| crystal | system | method | remark | result |
|---|---|---|---|---|
| the gas-phase dissociative ionization e⁻ + IrCp(chd) → Ir(chd) + Cp⁺ + 2 e⁻ | chd: 1,3-cyclohexadiene | B2GP-PLYP-D3(BJ)//ωB97X-D3(BJ) | not checked against measurements | 0 K thermochemical threshold energy 13.89 eV |
| nitrogen incorporated in place of oxygen in an amorphous In-Ga-O network (In-to-Ga ratio of 3 to 1) | charge +1, as N bonded to an O, with O bonded to In at 2.12 Å, In at 2.21 Å, In at 2.32 Å, and N bonded to In at 2.19 Å, In at 2.19 Å, In at 2.32 Å | r2SCAN | a learned potential made the glass | O–N bond length 1.592 Å; wavenumber of the highest harmonic normal mode of the defect in a frozen host 694 cm⁻¹; Bader partial charge on that oxygen -0.92 e; Bader partial charge on that nitrogen -0.91 e |